First-principles data

OsP4 (space group C2221) by r2SCAN meta-GGA -> lattice thermal conductivity along a at 300 K by the Boltzmann equation in r2SCAN 30.49 W/(m K), lattice thermal conductivity along b at 300 K by the Boltzmann equation in r2SCAN 25.70 W/(m K), lattice thermal conductivity along c at 300 K by the Boltzmann equation in r2SCAN 23.27 W/(m K), free path beyond which half of the heat is carried at 300 K by the Boltzmann equation in r2SCAN 147.8 nm, mean lattice thermal conductivity with one isotope of each element at 300 K by the Boltzmann equation in r2SCAN 26.80 W/(m K), share of the heat-carrying phonons' scattering that is by four-phonon collisions at 300 K by the Boltzmann equation in r2SCAN 1.5 %